Calculated properties

Within r2SCAN meta-GGA, NiCuAl (space group Cmcm, orthorhombic) (-2.4% (010) biaxial strain) is found to have a cell parameter a of 2.993 Å, a b lattice parameter of 12.06 Å, a c-axis lattice parameter of 3.767 Å, a density of 7.292 g/cm^3, a mean distance to the closest neighbouring atom of 2.409 Å and a minimum first-shell coordination distance d_min of Ni of 2.409 Å.
PbMg3SeTe3 (space group Pmm2, orthorhombic) was studied in DFT-LDA, where its effective mass of electrons equals 0.43 m_e.
Ga3BP3Sb (space group P3m1, trigonal) was studied in PET-OMAD-S (machine-learned potential), where its formation energy equals -0.03 eV atom⁻¹.
In4N2PAs (space group P-42m, tetragonal) was studied in PET-MAD-S 1.6 (machine-learned potential) (remark: metallic, and in good metals electrons carry most of the heat; the lattice part leaves out scattering by electrons, so may be too high), where its average κ_L at room temperature equals 23.37 W/m·K, its κ_lat ⊥ c at room temperature equals 25.32 W/m·K, its c-axis κ_lat at room temperature equals 19.47 W/m·K and its mean κ_lat of the monoisotopic crystal at room temperature equals 23.42 W/m·K.